DFT results

wurtz-stannite CdAg₂SiS₄, tungsten replacing cadmium, site fraction 1/4 / HSE / substitutional energy: 4.2 eV
AuBa₂N (R3̄m, no. 166) / MACE-MPA-0+D3(BJ) (machine-learned potential) / V/N: 28 Å³/atom
Ge2Te3 (R-3m), (11-20) surface, 6.1 Å film / WC / density of electronic states g(E) within roughly 0.2 eV on either side of the Fermi level: 0.419 states/eV per atom
TiZr₃N (R3̄m, no. 166), oxygen replacing nitrogen, site fraction 1/7 / GGA-PBEsol / density of electronic states g(E) within roughly 0.4 eV on either side of the Fermi level: 0.907 states/eV per atom
TiZnBaSe₄ (100) (P4/nbm, no. 125), 8.1 Å thick film / vdW-DF-cx / IP: 5.8 eV
Al₃Ga₅Sb₈ (Cm, no. 8), neutral antimony-on-gallium antisite defect (site 3 of 5), simulation box of 48 atoms / r2SCAN+D4 / calculated gap between the highest occupied and lowest unoccupied levels: 0.000 eV
Pt₂B (Fddd, no. 70), neutral native platinum interstitial, 24-atom supercell, B-rich conditions / PET-OMat-S (machine-learned potential) / formation energy: 3.2 eV
MnCr₃Hf₂ (R3̄m, no. 166), neutral missing chromium atom, simulation box of 24 atoms / r2SCAN+rVV10 / density of electronic states g(E) within roughly 0.4 eV on either side of the Fermi level: 0.859 states/eV per atom
A15 SnMo₃ / SOGGA11 / density of electronic states g(E) within roughly 0.4 eV on either side of the Fermi level: 0.596 states/eV per atom
Sn4Bi2P (R-3m), (10-11) surface, 11.0 Å film / TM / density of electronic states g(E) within roughly 0.2 eV on either side of the Fermi level: 0.442 states/eV per atom
InGa3PSb3 (P1), (010) surface, 4.3 Å film / r²SCAN / IP: 5.2 eV
CdTe (Pbca) / r²SCAN / enthalpy of formation: -0.5 eV atom⁻¹; vs measured: CdTe (zincblende, F-43m): formation enthalpy = -22.1 kcal/mol, or -0.479 eV/atom
CuNb2O6, (100) film, about 11 Å thick (on the ordered crystal's own axes), with Se for the outermost O / HSE / density of electronic states g(E) within roughly 0.2 eV on either side of the Fermi level: 0.099 states/eV per atom / spin polarization ratio near the Fermi energy: -14.47 % / highest spin magnetic moment among all atomic sites: 0.756 Bohr magnetons
RuBaP (101) (P4/nmm, no. 129), 3.7 Å thick film / optB88-vdW / density of electronic states g(E) within roughly 0.2 eV on either side of the Fermi level: 1.115 states/eV per atom
HgTe (P3221), Na substituting for Hg, 1 in 12 / r²SCAN (remark: doubtful: two programs disagree under PBEsol) / c: 10.41 angstrom
GaRhFeZr (110) (F4̄3m, no. 216), 4.3 Å thick film / r²SCAN / magnetization M: 0.4 μB per atom